First-principles data

Task: estimate the revTPSS result for Li2HfWO6 [R3, no. 146] (remark: doubtful: it includes the strain energy of another functional's geometry).
Answer: formation energy -2.6 eV/atom

Task: estimate the DFT-PBEsol result for TiTa3Co8 [P-4m2].
Answer: formation energy -0.3 eV/atom

Q: What does MACE-MPA-0 (machine-learned potential) give for HfTa2CN2 [P-3m1, no. 164]?
A: The formation energy is -1.2 eV/atom.

Task: estimate the DFT (r2SCAN) result for GeBi3InSe7 [P3m1] (remark: doubtful: it includes the strain energy of another functional's geometry).
Answer: formation energy -0.4 eV/atom

Q: What does DFT-PBE give for CsScOS [Pmm2, no. 25]?
A: The formation energy is -2.0 eV/atom.

Task: estimate the PBE+D3(BJ) result for GaNbS4 [P2/m, no. 10].
Answer: formation energy -0.8 eV/atom

Task: estimate the DFT (LDA) result for HgS [P6_3mc, no. 186] (input structure: variant 1 in space group P63mc).
Answer: formation energy -0.5 eV/atom
In the lab, HgS (cinnabar, P3121) shows a formation enthalpy of -57.3 kJ/mol, or -0.297 eV/atom (298 K).

Task: estimate the DFT-PBE result for an ultrathin sheet of SnZrTiS6.
Answer: formation energy -1.0 eV/atom